{"compound": "RbHB2P2O9", "space_group": "P21/c", "method": "r²SCAN", "electron occupation of the 3p subshell per phosphorus atom": 1.1, "phosphorus 3p band centre (filled states only, valence band top at zero) [eV]": -5.80, "electron occupation of the 2p subshell per oxygen atom": 5.0, "oxygen 2p band centre (filled states only, valence band top at zero) [eV]": -3.21}
{"compound": "PbS", "space_group": "P63/mmc", "method": "r2SCAN+rVV10", "electron occupation of the 6s subshell per lead atom": 1.9, "lead 6s band centre (filled states only, valence band top at zero) [eV]": -8.00, "electron occupation of the 6p subshell per lead atom": 1.5, "electron occupation of the 3p subshell per sulfur atom": 4.7, "sulfur 3p band centre (filled states only, valence band top at zero) [eV]": -3.18}
{"compound": "LuGaTeO6", "space_group": "P312", "method": "r²SCAN", "electron occupation of the 5d subshell per lutetium atom": 1.1, "lutetium 5d band centre (filled states only, valence band top at zero) [eV]": -2.76, "electron occupation of the 4f subshell per lutetium atom": 14, "lutetium 4f band centre (filled states only, valence band top at zero) [eV]": -1.67, "electron occupation of the 4s subshell per gallium atom": 0.5, "gallium 4s band centre (filled states only, valence band top at zero) [eV]": -5.38}
{"compound": "Au2ZnIn", "space_group": "Pmmn", "method": "r²SCAN", "electron occupation of the 5d subshell per gold atom": 9.7, "occupied Au 5d band center relative to the Fermi level [eV]": -4.95, "electron occupation of the 3d subshell per zinc atom": 10, "occupied Zn 3d band center relative to the Fermi level [eV]": -7.56, "electron occupation of the 5s subshell per indium atom": 1.5, "occupied In 5s band center relative to the Fermi level [eV]": -5.34}
{"compound": "CrTa2O5N", "space_group": "Cm", "method": "r2SCAN+U", "electron occupation of the 3d subshell per chromium atom": 4.1, "chromium 3d band centre (filled states only, valence band top at zero) [eV]": -2.29, "electron occupation of the 5d subshell per tantalum atom": 2.3, "tantalum 5d band centre (filled states only, valence band top at zero) [eV]": -4.47, "electron occupation of the 2p subshell per oxygen atom": 4.9, "oxygen 2p band centre (filled states only, valence band top at zero) [eV]": -3.69}
{"compound": "Y4PtSeS2", "space_group": "P2/m", "method": "r²SCAN", "electron occupation of the 4d subshell per yttrium atom": 2.1, "occupied Y 4d band center relative to the Fermi level [eV]": -3.29, "electron occupation of the 5d subshell per platinum atom": 9.0, "occupied Pt 5d band center relative to the Fermi level [eV]": -3.62, "electron occupation of the 4p subshell per selenium atom": 4.6, "occupied Se 4p band center relative to the Fermi level [eV]": -4.73}
{"compound": "SrPd2GeSb", "space_group": "P4/nmm", "method": "r²SCAN", "electron occupation of the 4d subshell per palladium atom": 9.4, "occupied Pd 4d band center relative to the Fermi level [eV]": -3.39, "electron occupation of the 4s subshell per germanium atom": 1.6, "occupied Ge 4s band center relative to the Fermi level [eV]": -8.53, "electron occupation of the 4p subshell per germanium atom": 3.0, "occupied Ge 4p band center relative to the Fermi level [eV]": -2.89}
{"compound": "Mn2Pd8Te", "space_group": "C2/m", "method": "r²SCAN", "electron occupation of the 5p subshell per tellurium atom": 3.9, "occupied Te 5p band center relative to the Fermi level [eV]": -5.27}
{"compound": "Ti3Pt4Si4", "space_group": "Immm", "method": "r²SCAN", "electron occupation of the 3d subshell per titanium atom": 2.9, "occupied Ti 3d band center relative to the Fermi level [eV]": -2.13, "electron occupation of the 5d subshell per platinum atom": 9.0, "occupied Pt 5d band center relative to the Fermi level [eV]": -4.92, "electron occupation of the 3p subshell per silicon atom": 3.0, "occupied Si 3p band center relative to the Fermi level [eV]": -4.72}
{"compound": "C15H11NS", "space_group": "Cmc21", "method": "r2SCAN+rVV10", "electron occupation of the 3p subshell per sulfur atom": 3.8, "sulfur 3p band centre (filled states only, valence band top at zero) [eV]": -3.98}
{"compound": "Ca2LaGa4", "space_group": "Immm", "method": "r²SCAN", "electron occupation of the 5d subshell per lanthanum atom": 2.0, "occupied La 5d band center relative to the Fermi level [eV]": -1.78, "electron occupation of the 4f subshell per lanthanum atom": 0.1, "occupied La 4f band center relative to the Fermi level [eV]": -1.31, "electron occupation of the 4s subshell per gallium atom": 1.2, "occupied Ga 4s band center relative to the Fermi level [eV]": -6.17}
{"compound": "Tl2ZnSnS4", "space_group": "I-42m", "method": "r2SCAN+rVV10", "electron occupation of the 6s subshell per thallium atom": 1.8, "thallium 6s band centre (filled states only, valence band top at zero) [eV]": -4.40, "electron occupation of the 6p subshell per thallium atom": 1.0, "electron occupation of the 3d subshell per zinc atom": 10, "zinc 3d band centre (filled states only, valence band top at zero) [eV]": -6.41, "electron occupation of the 5s subshell per tin atom": 1.2}
{"compound": "Y2Pd4CuAs3", "space_group": "P-4m2", "method": "r²SCAN", "electron occupation of the 4s subshell per arsenic atom": 1.6, "occupied As 4s band center relative to the Fermi level [eV]": -12.03, "electron occupation of the 4p subshell per arsenic atom": 3.8, "occupied As 4p band center relative to the Fermi level [eV]": -4.15}
{"compound": "K4AgNp3O12", "space_group": "Im-3m", "method": "r2SCAN+U", "electron occupation of the 3p subshell per potassium atom": 6.0, "occupied K 3p band center relative to the Fermi level [eV]": -12.29, "electron occupation of the 4d subshell per silver atom": 9.5, "occupied Ag 4d band center relative to the Fermi level [eV]": -2.62, "electron occupation of the 6d subshell per neptunium atom": 1.7, "occupied Np 6d band center relative to the Fermi level [eV]": -3.66}
{"compound": "Ag7Au5", "space_group": "Pmm2", "method": "r²SCAN", "electron occupation of the 4d subshell per silver atom": 9.9, "occupied Ag 4d band center relative to the Fermi level [eV]": -4.71, "electron occupation of the 5d subshell per gold atom": 9.8, "occupied Au 5d band center relative to the Fermi level [eV]": -4.32}
{"compound": "Cs3Ho2Br9", "space_group": "R-3c", "method": "r2SCAN+rVV10", "electron occupation of the 5p subshell per cesium atom": 6.0, "cesium 5p band centre (filled states only, valence band top at zero) [eV]": -6.53, "electron occupation of the 5d subshell per holmium atom": 1.8, "electron occupation of the 4p subshell per bromine atom": 5.5, "bromine 4p band centre (filled states only, valence band top at zero) [eV]": -1.19}